DFT results

crystal; space group; theory; formation energy [eV/atom]
CaNiIr; Imma, orthorhombic; DFT-PBEsol; -0.35